DFT results

With Boltzmann equation in r2SCAN+rVV10, with Hg's mass set to 114.8, we obtain for HgInAsSe (R3m) (temperature: 300, mass of: Hg, mass: 114.8) (remark: without scattering by electrons) a b-direction κph at 300 K from the Peierls–Boltzmann equation at the r²SCAN level, with one element assigned a different atomic mass of 1.86 W/(m K) and a c-axis lattice thermal conductivity at 300 K from the Boltzmann transport equation in r2SCAN with the atomic mass of one element altered of 1.41 W/(m K). With Boltzmann equation in r2SCAN+rVV10, with Au's mass set to 127.6, we obtain for Y5AuTe4 (yttrium gold telluride) (I4/m) (temperature: 300, mass of: Au, mass: 127.6) (remark: without scattering by electrons; metallic, and in good metals electrons carry most of the heat; the lattice part leaves out scattering by electrons, so may be too high) a b-direction κph at 300 K from the Peierls–Boltzmann equation at the r²SCAN level, with one element assigned a different atomic mass of 8.99 W/(m K) and a c-axis lattice thermal conductivity at 300 K from the Boltzmann transport equation in r2SCAN with the atomic mass of one element altered of 15.13 W/(m K).